First-principles data

According to DFT (r2SCAN), S-site As (next to 2 Hf and 1 Zr) in a sheet of ordered Hf0.5Zr0.5SSe (sublattice concentration 1/12) (remark: doubtful) has a substitution energy E_sub of 2.8 eV.
At the DFT (r2SCAN) level, the (110) surface of Hg2InSe [C2/m] (7.8 Å film) shows a CBM depth below vacuum of 4.0 eV.
At the r2SCAN+rVV10 level, a (0001) slab of Fe2MnNi2 [No. 166] (d_slab = 12.0 Å) shows a magnetic moment per atom of 2.3 μ_B/atom.
According to hybrid DFT (HSE06), HI2K [No. 140] has an a of 8.070 Å, a lattice parameter c of 8.873 Å, a calculated density of 3.378 g/cc, an avg. NN distance r_NN of 2.363 Å and an average bond length from K to its 8 closest atoms of 3.736 Å.
At the EV93 level, H substituting for O (2-fold site) in Sr3V2O8 [R-3m] (1 in 16) shows a M_tot per cell of 1.002 μ_B and a largest single-site spin moment (m_max) of 0.834 μ_B.
According to DFT (PBEsol), a (001) surface slab of AlCuV (about 8 Å thick, with manganese in place of the outermost copper) has an average DOS within approximately ±0.2 eV of the Fermi level of 0.815 states/eV per atom, a spin polarisation in the vicinity of the Fermi level of -12.58 % and a largest single-site spin moment (m_max) of 3.766 μ_B.
At the r2SCAN+SOC level, the (110) surface of RuPdAs [F-43m] (10.1 Å film) shows an average DOS within approximately ±0.2 eV of the Fermi level of 0.579 states/eV per atom.
At the DFT (r2SCAN) level, Nb4Ni3PtSi8 [No. 121] shows a formation energy of -0.6 eV atom⁻¹.